Relaxed structures from a DFT study of the reaction O-H* + SnCl4 → O-SnCl3* + HCl (first ligand exchange) on α-cristobalite SiO2(101) with 4.9 single silanols per nm²

They can include metastable forms, forms that only their symmetry keeps from distorting, and reference structures, such as a clean host or a free molecule. Many lattices were held, and may come from another functional. Learned potentials proposed many of the starting structures, and made any amorphous part.

A slab (4 Cl, 16 H, 64 O, 32 Si and 1 Sn atoms), relaxed in r2SCAN+rVV10 with the first 40 atoms held:
117
Lattice="12.8567 0 0 -2.0524 12.6918 0 0 0 25" pbc="T T F"
H 7.08 2.814 6
H 3.353 5.987 6
H -0.375 9.16 6
H 8.755 12.333 6
H 1.73 0.184 6.474
H 10.859 3.357 6.474
H 7.132 6.53 6.474
H 3.405 9.703 6.474
O 5.86 1.102 7.332
O 2.133 4.275 7.332
O 11.262 7.448 7.332
O 7.535 10.621 7.332
Si 6.589 2.542 7.355
Si 2.862 5.715 7.355
Si -0.866 8.888 7.355
Si 8.264 12.061 7.355
Si 2.254 0.295 7.843
O 9.267 0.518 7.774
Si 11.383 3.467 7.843
O 5.539 3.691 7.774
Si 7.656 6.64 7.843
O 1.812 6.864 7.774
Si 3.929 9.813 7.843
O 10.941 10.037 7.774
O 0 2.816 7.898
O 9.129 5.989 7.898
O 5.402 9.162 7.898
O 1.675 12.335 7.898
Si 5.232 0.017 8.345
O 2.383 1.84 8.29
Si 1.505 3.19 8.345
O 11.512 5.013 8.29
Si 10.634 6.363 8.345
O 7.785 8.186 8.29
Si 6.907 9.536 8.345
O 4.058 11.358 8.29
O 7.806 2.577 8.414
O 4.078 5.75 8.414
O 0.351 8.923 8.414
O 9.481 12.096 8.414
Si 9.105 1.719 8.855
O 10.408 2.674 8.866
Si 5.379 4.894 8.853
O 6.681 5.849 8.865
Si 1.651 8.063 8.851
O 2.951 9.024 8.866
Si 10.783 11.237 8.855
O -0.774 12.196 8.866
O 5.221 0.668 9.823
O 1.519 3.836 9.821
O 10.648 7.008 9.823
O 6.935 10.183 9.819
O 1.459 7.468 10.34
O 8.9 1.152 10.356
O 5.19 4.331 10.357
O 10.62 10.648 10.353
O 0.017 2.215 11.242
O 9.176 5.361 11.243
O 5.414 8.556 11.216
Si 6.227 9.957 11.244
Si 4.546 0.477 11.272
Si 0.823 3.62 11.257
Si 9.96 6.781 11.261
O 1.684 11.759 11.284
O 5.222 11.188 11.535
O 3.556 1.701 11.614
O -0.184 4.846 11.563
O 8.943 7.996 11.577
Si 9.362 1.367 11.896
Si 5.649 4.575 11.893
Si 1.913 7.708 11.877
Si 11.038 10.898 11.901
O 10.833 0.763 12.147
O 7.112 3.958 12.169
O 5.773 6.147 12.245
O 3.383 7.114 12.161
O 2.028 9.292 12.18
O -0.349 10.3 12.232
O -1.699 12.474 12.214
O 9.472 2.934 12.27
O 5.721 0.474 12.385
Si 12.38 1.156 12.374
O 1.972 3.65 12.393
Si 8.664 4.326 12.391
O 11.112 6.812 12.397
Si 4.928 7.516 12.371
O 7.367 9.966 12.391
Si 1.207 10.659 12.37
Si -0.418 5.946 12.734
Si 8.699 9.109 12.734
Si 4.982 12.279 12.71
O 8.309 0.572 12.841
Si 3.309 2.821 12.77
O 4.58 3.819 12.844
O 0.848 6.951 12.829
O 9.957 10.123 12.821
O -0.239 1.822 13.84
O 8.913 5.014 13.846
O 5.163 8.223 13.822
O 1.58 11.285 13.862
H 2.545 11.427 13.978
O -0.767 5.202 14.138
O 8.35 8.378 14.145
O 4.57 11.5 14.084
H 0.631 1.676 14.238
O 2.946 2.147 14.196
H 9.822 4.965 14.18
H 6.065 8.171 14.174
H 4.924 10.614 14.241
H -0.343 4.356 14.322
H 8.745 7.515 14.32
H 3.58 1.618 14.698
Cl -1.154 11.477 15.372
Cl 1.916 8.936 15.795
Sn 0.927 10.979 16.241
Cl 4.418 0.123 16.368
Cl 0.408 10.722 18.491

A slab (4 Cl, 16 H, 64 O, 32 Si and 1 Sn atoms), relaxed in r2SCAN+rVV10 with the first 40 atoms held:
117
Lattice="12.8567 0 0 -2.0524 12.6918 0 0 0 25" pbc="T T F"
H 7.08 2.814 6
H 3.353 5.987 6
H -0.375 9.16 6
H 8.755 12.333 6
H 1.73 0.184 6.474
H 10.859 3.357 6.474
H 7.132 6.53 6.474
H 3.405 9.703 6.474
O 5.86 1.102 7.332
O 2.133 4.275 7.332
O 11.262 7.448 7.332
O 7.535 10.621 7.332
Si 6.589 2.542 7.355
Si 2.862 5.715 7.355
Si -0.866 8.888 7.355
Si 8.264 12.061 7.355
Si 2.254 0.294 7.843
O 9.266 0.518 7.774
Si 11.383 3.467 7.843
O 5.539 3.691 7.774
Si 7.656 6.64 7.843
O 1.812 6.864 7.774
Si 3.929 9.813 7.843
O 10.942 10.037 7.774
O 0 2.816 7.898
O 9.129 5.989 7.898
O 5.402 9.162 7.898
O 1.675 12.335 7.898
Si 5.232 0.017 8.345
O 2.383 1.84 8.29
Si 1.505 3.19 8.345
O 11.512 5.013 8.29
Si 10.634 6.363 8.345
O 7.785 8.186 8.29
Si 6.907 9.536 8.345
O 4.058 11.358 8.29
O 7.806 2.577 8.414
O 4.078 5.75 8.414
O 0.351 8.923 8.414
O 9.48 12.096 8.414
Si 9.107 1.719 8.854
O 10.409 2.675 8.867
Si 5.38 4.895 8.856
O 6.683 5.849 8.865
Si 1.651 8.067 8.855
O 2.955 9.021 8.867
Si 10.776 11.237 8.852
O -0.774 12.189 8.868
O 5.231 0.635 9.838
O 1.53 3.822 9.829
O 10.659 7.006 9.823
O 6.956 10.192 9.813
O 10.536 10.651 10.337
O 8.922 1.145 10.355
O 5.196 4.352 10.369
O 1.458 7.504 10.358
O 9.237 5.312 11.236
O 5.497 8.487 11.173
Si 6.277 9.906 11.238
Si 4.572 0.397 11.292
O 0.101 2.138 11.253
Si 0.868 3.565 11.275
Si 9.998 6.743 11.266
O 1.695 11.696 11.282
O -0.157 4.769 11.61
O 8.961 7.932 11.609
O 5.23 11.094 11.566
O 3.605 1.635 11.655
Si 9.413 1.34 11.889
Si 5.679 4.558 11.904
Si 1.934 7.702 11.895
Si 11.046 10.827 11.863
O -0.346 10.174 12.024
O 10.884 0.732 12.128
O 7.15 3.943 12.14
O 3.418 7.11 12.119
O 9.507 2.898 12.292
O 5.793 6.121 12.315
O 2.04 9.262 12.31
O -1.659 12.388 12.253
O 5.763 0.371 12.392
Si 12.438 1.086 12.383
O 2.027 3.6 12.403
Si 8.702 4.294 12.388
O 11.164 6.776 12.388
Si 4.96 7.501 12.352
O 7.418 9.932 12.38
Si 1.165 10.622 12.381
Si -0.38 5.902 12.75
Si 5.048 12.229 12.699
O 8.363 0.525 12.822
Si 3.363 2.773 12.788
O 0.901 6.887 12.836
Si 8.731 9.061 12.753
O 10.006 10.052 12.834
O 4.631 3.775 12.852
O 8.931 4.993 13.841
O 5.167 8.3 13.769
O 1.298 11.333 13.828
O -0.193 1.749 13.851
H 4.884 10.411 14.027
O 4.85 11.384 14.118
H 0.697 1.666 14.222
O 3.017 2.12 14.232
H 9.833 4.94 14.192
O -0.748 5.203 14.173
H 6.05 8.233 14.165
O 8.357 8.351 14.167
H 8.728 7.479 14.348
H -0.294 4.387 14.411
H 1.704 10.856 14.565
H 3.679 1.557 14.653
Cl 6.162 1.312 15.482
Cl 3.138 10.217 16.317
Cl 6.922 11.288 16.354
Sn 4.711 11.952 16.415
Cl 4.472 12.509 18.662

A slab (4 Cl, 16 H, 64 O, 32 Si and 1 Sn atoms), relaxed in r2SCAN+rVV10 with the first 40 atoms held:
117
Lattice="12.8567 0 0 -2.0524 12.6918 0 0 0 25" pbc="T T F"
H 7.08 2.814 6
H 3.353 5.987 6
H -0.375 9.16 6
H 8.755 12.333 6
H 1.73 0.184 6.474
H 10.859 3.357 6.474
H 7.132 6.53 6.474
H 3.405 9.703 6.474
O 5.86 1.102 7.332
O 2.133 4.275 7.332
O 11.262 7.448 7.332
O 7.535 10.621 7.332
Si 6.589 2.542 7.355
Si 2.862 5.715 7.355
Si -0.866 8.888 7.355
Si 8.264 12.061 7.355
Si 2.254 0.295 7.843
O 9.267 0.518 7.774
Si 11.383 3.467 7.843
O 5.539 3.691 7.774
Si 7.656 6.64 7.843
O 1.812 6.864 7.774
Si 3.929 9.813 7.843
O 10.941 10.037 7.774
O 0 2.816 7.898
O 9.129 5.989 7.898
O 5.402 9.162 7.898
O 1.675 12.335 7.898
Si 5.232 0.017 8.345
O 2.383 1.84 8.29
Si 1.505 3.19 8.345
O 11.512 5.013 8.29
Si 10.634 6.363 8.345
O 7.785 8.186 8.29
Si 6.907 9.536 8.345
O 4.058 11.358 8.29
O 7.806 2.577 8.414
O 4.078 5.75 8.414
O 0.351 8.923 8.414
O 9.481 12.096 8.414
Si 9.107 1.719 8.854
O 10.409 2.675 8.866
Si 5.38 4.895 8.856
O 6.683 5.849 8.865
Si 1.651 8.067 8.854
O 2.955 9.021 8.867
Si 10.776 11.236 8.851
O -0.774 12.189 8.867
O 5.231 0.633 9.839
O 1.529 3.821 9.829
O 10.66 7.006 9.823
O 6.958 10.189 9.814
O 10.536 10.653 10.337
O 8.919 1.147 10.356
O 5.194 4.353 10.368
O 1.456 7.504 10.357
O 0.103 2.133 11.25
O 9.238 5.307 11.231
O 5.491 8.487 11.171
Si 6.276 9.904 11.236
Si 4.572 0.396 11.293
Si 0.868 3.561 11.275
Si 9.997 6.74 11.264
O 1.694 11.695 11.282
O -0.16 4.763 11.609
O 8.957 7.928 11.606
O 5.231 11.095 11.558
O 3.606 1.634 11.654
Si 9.409 1.339 11.891
Si 5.676 4.559 11.904
Si 1.929 7.702 11.894
Si 11.042 10.826 11.865
O -0.349 10.175 12.026
O 10.881 0.733 12.127
O 7.147 3.945 12.138
O 3.414 7.108 12.116
O 9.5 2.897 12.301
O 5.789 6.122 12.315
Si 4.955 7.501 12.35
O 2.036 9.261 12.311
O -1.665 12.386 12.259
O 5.762 0.37 12.394
Si 12.434 1.085 12.382
O 2.026 3.597 12.404
Si 8.698 4.295 12.386
O 11.162 6.772 12.386
O 7.413 9.926 12.381
Si 1.162 10.622 12.382
Si -0.383 5.897 12.748
Si 5.045 12.223 12.698
O 8.361 0.519 12.823
Si 3.363 2.771 12.788
O 0.897 6.884 12.834
Si 8.728 9.054 12.752
O 10.001 10.047 12.831
O 4.629 3.775 12.851
O -0.197 1.755 13.848
O 8.926 5.005 13.836
O 5.158 8.304 13.766
O 1.301 11.337 13.827
H 4.882 10.391 14.002
O 4.839 11.363 14.105
H 0.691 1.668 14.222
O 3.021 2.116 14.232
H 9.824 4.946 14.193
O -0.75 5.196 14.171
H 6.039 8.235 14.167
O 8.36 8.337 14.165
H 8.711 7.452 14.325
H -0.314 4.366 14.393
H 3.674 1.535 14.641
H 1.693 10.855 14.568
Cl 6.198 1.262 15.532
Cl 3.116 10.184 16.311
Cl 6.918 11.129 16.301
Sn 4.733 11.876 16.414
Cl 4.569 12.395 18.677

A slab (16 H, 64 O and 32 Si atoms), relaxed in r2SCAN+rVV10 with the first 40 atoms held:
112
Lattice="12.8567 0 0 -2.0524 12.6918 0 0 0 25" pbc="T T F"
H 7.08 2.814 6
H 3.353 5.987 6
H -0.375 9.16 6
H 8.755 12.333 6
H 1.73 0.184 6.474
H 10.859 3.357 6.474
H 7.132 6.53 6.474
H 3.405 9.703 6.474
O 5.86 1.102 7.332
O 2.133 4.275 7.332
O 11.262 7.448 7.332
O 7.535 10.621 7.332
Si 6.589 2.542 7.355
Si 2.862 5.715 7.355
Si -0.866 8.888 7.355
Si 8.264 12.061 7.355
Si 2.254 0.294 7.843
O 9.266 0.518 7.774
Si 11.383 3.467 7.843
O 5.539 3.691 7.774
Si 7.656 6.64 7.843
O 1.812 6.864 7.774
Si 3.929 9.813 7.843
O 10.942 10.037 7.774
O 0 2.816 7.898
O 9.129 5.989 7.898
O 5.402 9.162 7.898
O 1.675 12.335 7.898
Si 5.232 0.017 8.345
O 2.383 1.84 8.29
Si 1.505 3.19 8.345
O 11.512 5.013 8.29
Si 10.634 6.363 8.345
O 7.785 8.186 8.29
Si 6.907 9.536 8.345
O 4.058 11.358 8.29
O 7.806 2.577 8.414
O 4.078 5.75 8.414
O 0.351 8.923 8.414
O 9.48 12.096 8.414
Si 9.106 1.719 8.855
O 10.409 2.675 8.867
Si 5.378 4.893 8.854
O 6.681 5.848 8.866
Si 1.651 8.066 8.855
O 2.954 9.021 8.867
Si 10.78 11.238 8.855
O -0.774 12.194 8.866
O 5.249 0.659 9.823
O 1.523 3.829 9.825
O 10.654 7.004 9.824
O 6.927 10.177 9.824
O 8.909 1.15 10.355
O 5.184 4.326 10.356
O 1.452 7.5 10.356
O 10.585 10.67 10.355
O 0.044 2.171 11.232
O 9.177 5.343 11.228
O 5.45 8.517 11.23
O 1.729 11.685 11.227
Si 4.565 0.413 11.258
Si 0.836 3.585 11.259
Si 9.966 6.759 11.257
Si 6.241 9.933 11.259
O 3.545 1.622 11.586
O -0.179 4.799 11.583
O 8.95 7.972 11.581
O 5.226 11.146 11.583
Si 9.365 1.362 11.897
Si 5.638 4.537 11.898
Si 1.911 7.709 11.897
Si 11.042 10.88 11.897
O 10.837 0.76 12.157
O 7.111 3.936 12.159
O 3.384 7.105 12.151
O -0.34 10.281 12.153
O 9.479 2.929 12.276
O 5.749 6.102 12.282
O 2.026 9.274 12.283
O -1.704 12.447 12.277
O 5.721 0.435 12.391
Si 12.385 1.14 12.382
O 1.989 3.602 12.395
Si 8.66 4.315 12.381
O 11.12 6.778 12.392
Si 4.93 7.489 12.382
O 7.395 9.95 12.395
Si 1.207 10.661 12.381
Si 3.314 2.738 12.741
Si -0.412 5.913 12.739
Si 8.719 9.084 12.741
Si 4.99 12.259 12.74
O 8.308 0.571 12.833
O 4.581 3.74 12.83
O 0.855 6.915 12.832
O 9.987 10.085 12.832
O -0.232 1.844 13.835
O 8.903 5.02 13.832
O 5.166 8.198 13.833
O 1.445 11.37 13.832
O 4.639 11.522 14.15
H 0.674 1.79 14.174
O 2.967 2.007 14.155
H 9.812 4.975 14.164
O -0.76 5.178 14.15
H 6.069 8.142 14.179
O 8.375 8.346 14.151
H 2.351 11.319 14.171
H 3.331 1.124 14.3
H -0.404 4.291 14.287
H 8.726 7.457 14.287
H 4.993 10.635 14.29

A slab (3 Cl, 15 H, 64 O, 32 Si and 1 Sn atoms), relaxed in r2SCAN+rVV10 with the first 40 atoms held:
115
Lattice="12.8567 0 0 -2.0524 12.6918 0 0 0 25" pbc="T T F"
H 7.08 2.814 6
H 3.353 5.987 6
H -0.375 9.16 6
H 8.755 12.333 6
H 1.73 0.184 6.474
H 10.859 3.357 6.474
H 7.132 6.53 6.474
H 3.405 9.703 6.474
O 5.86 1.102 7.332
O 2.133 4.275 7.332
O 11.262 7.448 7.332
O 7.535 10.621 7.332
Si 6.589 2.542 7.355
Si 2.862 5.715 7.355
Si -0.866 8.888 7.355
Si 8.264 12.061 7.355
Si 2.254 0.295 7.843
O 9.267 0.518 7.774
Si 11.383 3.467 7.843
O 5.539 3.691 7.774
Si 7.656 6.64 7.843
O 1.812 6.864 7.774
Si 3.929 9.813 7.843
O 10.941 10.037 7.774
O 0 2.816 7.898
O 9.129 5.989 7.898
O 5.402 9.162 7.898
O 1.675 12.335 7.898
Si 5.232 0.017 8.345
O 2.383 1.84 8.29
Si 1.505 3.19 8.345
O 11.512 5.013 8.29
Si 10.634 6.363 8.345
O 7.785 8.186 8.29
Si 6.907 9.536 8.345
O 4.058 11.358 8.29
O 7.806 2.577 8.414
O 4.078 5.75 8.414
O 0.351 8.923 8.414
O 9.481 12.096 8.414
Si 9.104 1.717 8.858
O 10.408 2.672 8.867
Si 5.38 4.894 8.852
O 6.682 5.849 8.865
Si 1.651 8.066 8.852
O 2.955 9.021 8.866
Si 10.781 11.237 8.855
O -0.774 12.195 8.865
O 5.219 0.67 9.824
O 1.515 3.827 9.824
O 10.653 7.001 9.825
O 6.953 10.191 9.814
O 1.456 7.489 10.348
O 8.902 1.142 10.359
O 5.194 4.336 10.358
O 10.595 10.656 10.351
O 0.049 2.164 11.248
O 9.228 5.313 11.246
O 5.475 8.504 11.175
Si 6.264 9.918 11.238
O 1.714 11.707 11.242
Si 4.549 0.434 11.273
Si 0.834 3.582 11.262
Si 9.986 6.747 11.268
O -0.181 4.797 11.586
O 8.95 7.942 11.6
O 5.224 11.114 11.554
O 3.56 1.649 11.657
Si 9.376 1.327 11.9
Si 5.67 4.558 11.891
Si 1.932 7.702 11.883
Si 11.067 10.857 11.89
O 10.851 0.725 12.136
O 7.135 3.939 12.147
O 3.411 7.099 12.116
O -0.317 10.247 12.139
O 9.478 2.886 12.303
O 5.796 6.123 12.276
Si 4.954 7.497 12.343
O 2.056 9.268 12.257
O -1.68 12.425 12.267
O 5.742 0.43 12.373
Si 12.398 1.111 12.384
O 1.993 3.619 12.386
Si 8.687 4.291 12.394
O 11.147 6.791 12.395
O 7.407 9.941 12.381
Si 1.229 10.652 12.385
Si -0.392 5.917 12.742
Si 8.73 9.074 12.742
Si 4.99 12.233 12.693
O 8.328 0.504 12.838
Si 3.331 2.803 12.782
O 4.609 3.793 12.839
O 0.887 6.906 12.828
O 10.005 10.066 12.824
O -0.241 1.796 13.845
O 8.92 4.989 13.847
O 5.177 8.259 13.772
O 1.502 11.339 13.81
H 4.87 10.47 14.121
O 4.592 11.403 14.078
O 2.986 2.183 14.238
H 9.825 4.943 14.19
O -0.745 5.194 14.157
H 6.065 8.185 14.153
O 8.364 8.364 14.161
H 0.625 1.667 14.257
H -0.33 4.344 14.345
H 8.746 7.496 14.338
H 3.713 1.96 14.837
Sn 2.516 11.608 15.442
Cl 5.579 1.005 15.72
Cl 3.477 9.724 16.357
Cl 0.685 11.96 16.837

A slab (3 Cl, 15 H, 64 O, 32 Si and 1 Sn atoms), relaxed in r2SCAN+rVV10 with the first 40 atoms held:
115
Lattice="12.8567 0 0 -2.0524 12.6918 0 0 0 25" pbc="T T F"
H 7.08 2.814 6
H 3.353 5.987 6
H -0.375 9.16 6
H 8.755 12.333 6
H 1.73 0.184 6.474
H 10.859 3.357 6.474
H 7.132 6.53 6.474
H 3.405 9.703 6.474
O 5.86 1.102 7.332
O 2.133 4.275 7.332
O 11.262 7.448 7.332
O 7.535 10.621 7.332
Si 6.589 2.542 7.355
Si 2.862 5.715 7.355
Si -0.866 8.888 7.355
Si 8.264 12.061 7.355
Si 2.254 0.295 7.843
O 9.267 0.518 7.774
Si 11.383 3.467 7.843
O 5.539 3.691 7.774
Si 7.656 6.64 7.843
O 1.812 6.864 7.774
Si 3.929 9.813 7.843
O 10.941 10.037 7.774
O 0 2.816 7.898
O 9.129 5.989 7.898
O 5.402 9.162 7.898
O 1.675 12.335 7.898
Si 5.232 0.017 8.345
O 2.383 1.84 8.29
Si 1.505 3.19 8.345
O 11.512 5.013 8.29
Si 10.634 6.363 8.345
O 7.785 8.186 8.29
Si 6.907 9.536 8.345
O 4.058 11.358 8.29
O 7.806 2.577 8.414
O 4.078 5.75 8.414
O 0.351 8.923 8.414
O 9.481 12.096 8.414
Si 1.645 8.065 8.847
Si 9.105 1.718 8.859
O 10.408 2.672 8.867
Si 5.379 4.896 8.855
O 6.683 5.848 8.866
O 2.955 9.014 8.869
Si 10.783 11.238 8.854
O -0.773 12.197 8.864
O 5.228 0.665 9.827
O 1.532 3.829 9.822
O 10.652 7.001 9.825
O 6.972 10.162 9.828
O 1.394 7.479 10.329
O 8.904 1.148 10.363
O 5.185 4.359 10.369
O 10.617 10.659 10.351
O 0.069 2.145 11.217
O 9.25 5.297 11.247
O 5.513 8.473 11.209
O 1.768 11.657 11.237
Si 4.576 0.397 11.277
Si 0.852 3.562 11.255
Si 10.002 6.736 11.274
Si 6.319 9.879 11.268
O -0.17 4.765 11.589
O 8.966 7.922 11.628
O 5.273 11.077 11.574
O 3.571 1.592 11.682
Si 1.913 7.653 11.849
Si 9.391 1.325 11.903
Si 5.662 4.55 11.907
Si 11.099 10.861 11.887
O 3.389 7.007 11.981
O 10.87 0.727 12.12
O 7.136 3.944 12.128
O -0.285 10.246 12.134
O 9.474 2.88 12.324
Si 4.897 7.47 12.318
O 2.073 9.208 12.253
O -1.647 12.43 12.265
O 5.775 0.393 12.372
Si 12.418 1.108 12.366
O 2.009 3.579 12.382
Si 8.686 4.289 12.393
O 5.755 6.104 12.36
O 11.174 6.769 12.387
O 7.446 9.888 12.419
Si 1.269 10.608 12.38
Si -0.384 5.88 12.748
Si 5.029 12.207 12.694
O 8.358 0.486 12.845
Si 3.339 2.759 12.791
O 4.621 3.745 12.844
O 0.904 6.861 12.834
Si 8.795 9.051 12.789
O 10.034 10.088 12.818
O 5 8.336 13.702
O -0.227 1.816 13.819
O 8.877 5.001 13.846
O 1.57 11.282 13.808
H 4.925 10.431 14.086
O 4.635 11.364 14.082
H 0.632 1.68 14.242
H 9.779 5.016 14.199
O -0.735 5.149 14.159
O 8.658 8.368 14.244
O 2.989 2.156 14.253
H -0.391 4.258 14.297
H 8.507 7.417 14.28
H 4.627 7.992 14.52
H 3.713 1.911 14.846
Sn 2.63 11.555 15.409
Cl 5.645 0.976 15.696
Cl 3.562 9.647 16.355
Cl 0.832 11.876 16.853

A slab (3 Cl, 15 H, 64 O, 32 Si and 1 Sn atoms), relaxed in r2SCAN+rVV10 with the first 40 atoms held:
115
Lattice="12.8567 0 0 -2.0524 12.6918 0 0 0 25" pbc="T T F"
H 7.08 2.814 6
H 3.353 5.987 6
H -0.375 9.16 6
H 8.755 12.333 6
H 1.73 0.184 6.474
H 10.859 3.357 6.474
H 7.132 6.53 6.474
H 3.405 9.703 6.474
O 5.86 1.102 7.332
O 2.133 4.275 7.332
O 11.262 7.448 7.332
O 7.535 10.621 7.332
Si 6.589 2.542 7.355
Si 2.862 5.715 7.355
Si -0.866 8.888 7.355
Si 8.264 12.061 7.355
Si 2.254 0.295 7.843
O 9.267 0.518 7.774
Si 11.383 3.467 7.843
O 5.539 3.691 7.774
Si 7.656 6.64 7.843
O 1.812 6.864 7.774
Si 3.929 9.813 7.843
O 10.941 10.037 7.774
O 0 2.816 7.898
O 9.129 5.989 7.898
O 5.402 9.162 7.898
O 1.675 12.335 7.898
Si 5.232 0.017 8.345
O 2.383 1.84 8.29
Si 1.505 3.19 8.345
O 11.512 5.013 8.29
Si 10.634 6.363 8.345
O 7.785 8.186 8.29
Si 6.907 9.536 8.345
O 4.058 11.358 8.29
O 7.806 2.577 8.414
O 4.078 5.75 8.414
O 0.351 8.923 8.414
O 9.481 12.096 8.414
Si 9.1 1.718 8.85
O 10.408 2.668 8.867
Si 5.38 4.893 8.853
O 6.682 5.85 8.864
Si 1.652 8.068 8.854
O 2.955 9.021 8.865
Si 10.781 11.237 8.853
O -0.775 12.196 8.866
O 5.262 0.657 9.819
O 1.524 3.806 9.84
O 10.655 7 9.827
O 6.933 10.186 9.819
O 8.853 1.142 10.338
O 5.197 4.33 10.355
O 1.461 7.514 10.361
O 10.601 10.651 10.35
O 9.202 5.336 11.248
O 5.457 8.525 11.215
O 1.69 11.739 11.24
Si 4.56 0.449 11.251
O -0.016 2.231 11.279
Si 0.85 3.603 11.29
Si 9.979 6.759 11.268
Si 6.241 9.943 11.25
O 3.565 1.687 11.523
O -0.114 4.859 11.603
O 8.96 7.972 11.594
O 5.218 11.149 11.57
Si 9.331 1.335 11.87
Si 5.653 4.552 11.896
Si 1.926 7.753 11.896
Si 11.039 10.896 11.892
O 10.795 0.682 12.058
O 7.124 3.946 12.162
O 3.393 7.14 12.157
O -0.345 10.312 12.196
O -1.723 12.475 12.222
Si 12.316 1.136 12.343
O 9.482 2.896 12.258
O 5.766 6.12 12.27
O 2.04 9.325 12.258
O 5.714 0.443 12.383
O 1.987 3.558 12.441
Si 8.68 4.294 12.387
O 11.132 6.791 12.403
Si 4.945 7.504 12.375
O 7.394 9.957 12.387
Si 1.204 10.699 12.389
Si 3.351 2.734 12.745
Si 8.718 9.097 12.738
Si 4.969 12.253 12.733
O 8.293 0.558 12.84
O 4.583 3.782 12.827
Si -0.38 5.964 12.759
O 9.978 10.11 12.831
O 0.867 6.989 12.851
O 12.511 1.843 13.803
O 8.935 4.968 13.848
O 5.187 8.22 13.822
O 1.469 11.392 13.852
O 3.257 1.913 14.118
H 2.397 11.404 14.144
O 4.606 11.497 14.129
H 9.847 4.928 14.174
O -0.723 5.245 14.178
H 6.091 8.169 14.166
O 8.368 8.376 14.156
H 4.932 10.596 14.249
H 8.764 7.514 14.332
H -0.191 4.488 14.449
H 12.262 1.323 14.575
Cl -1.225 11.983 15.416
Sn 2.503 0.88 15.553
Cl 4.291 0.06 16.731
Cl 1.465 2.543 16.795

A slab (3 Cl, 15 H, 64 O, 32 Si and 1 Sn atoms), relaxed in r2SCAN+rVV10 with the first 40 atoms held:
115
Lattice="12.8567 0 0 -2.0524 12.6918 0 0 0 25" pbc="T T F"
H 7.08 2.814 6
H 3.353 5.987 6
H -0.375 9.16 6
H 8.755 12.333 6
H 1.73 0.184 6.474
H 10.859 3.357 6.474
H 7.132 6.53 6.474
H 3.405 9.703 6.474
O 5.86 1.102 7.332
O 2.133 4.275 7.332
O 11.262 7.448 7.332
O 7.535 10.621 7.332
Si 6.589 2.542 7.355
Si 2.862 5.715 7.355
Si -0.866 8.888 7.355
Si 8.264 12.061 7.355
Si 2.254 0.294 7.843
O 9.266 0.518 7.774
Si 11.383 3.467 7.843
O 5.539 3.691 7.774
Si 7.656 6.64 7.843
O 1.812 6.864 7.774
Si 3.929 9.813 7.843
O 10.942 10.037 7.774
O 0 2.816 7.898
O 9.129 5.989 7.898
O 5.402 9.162 7.898
O 1.675 12.335 7.898
Si 5.232 0.017 8.345
O 2.383 1.84 8.29
Si 1.505 3.19 8.345
O 11.512 5.013 8.29
Si 10.634 6.363 8.345
O 7.785 8.186 8.29
Si 6.907 9.536 8.345
O 4.058 11.358 8.29
O 7.806 2.577 8.414
O 4.078 5.75 8.414
O 0.351 8.923 8.414
O 9.48 12.096 8.414
Si 9.105 1.717 8.858
O 10.408 2.672 8.868
Si 5.38 4.895 8.853
O 6.682 5.849 8.866
Si 1.651 8.066 8.853
O 2.954 9.021 8.866
Si 10.781 11.238 8.856
O -0.775 12.196 8.866
O 5.216 0.669 9.825
O 1.515 3.826 9.825
O 10.651 7 9.826
O 6.957 10.195 9.812
O 1.457 7.489 10.349
O 8.901 1.143 10.36
O 5.196 4.339 10.36
O 10.599 10.66 10.355
O 0.044 2.169 11.249
O 5.477 8.506 11.166
Si 6.263 9.921 11.232
Si 4.545 0.437 11.274
Si 0.832 3.586 11.262
O 9.226 5.316 11.253
Si 9.985 6.749 11.269
O 1.706 11.713 11.251
O 5.221 11.116 11.546
O -0.181 4.803 11.584
O 8.95 7.946 11.601
O 3.562 1.656 11.658
Si 9.373 1.327 11.902
Si 5.669 4.563 11.894
Si 1.932 7.706 11.883
Si 11.067 10.864 11.896
O 10.848 0.727 12.138
O 3.412 7.105 12.119
O 7.133 3.944 12.156
O -0.32 10.254 12.156
O 9.472 2.886 12.305
O 5.796 6.13 12.276
Si 4.955 7.504 12.338
O 2.054 9.272 12.255
O -1.683 12.431 12.272
O 5.741 0.431 12.372
Si 12.395 1.117 12.387
O 1.989 3.621 12.388
Si 8.685 4.293 12.399
O 11.147 6.795 12.395
O 7.403 9.945 12.377
Si 1.229 10.655 12.395
Si -0.391 5.922 12.741
Si 8.726 9.08 12.74
Si 4.987 12.231 12.688
O 8.326 0.5 12.838
Si 3.329 2.808 12.785
O 4.605 3.8 12.841
O 0.888 6.909 12.83
O 10 10.072 12.825
O -0.247 1.803 13.848
O 5.183 8.275 13.762
O 1.513 11.335 13.821
O 8.925 4.987 13.854
H 6.074 8.205 14.139
H 4.862 10.452 14.096
O 4.592 11.389 14.068
O 2.986 2.187 14.24
H 9.834 4.945 14.189
O -0.747 5.199 14.157
O 8.354 8.373 14.159
H 0.618 1.676 14.26
H 8.745 7.512 14.348
H -0.322 4.356 14.351
H 3.714 1.953 14.833
Sn 2.553 11.598 15.44
Cl 5.605 1.006 15.695
Cl 3.503 9.704 16.349
Cl 0.744 11.958 16.86
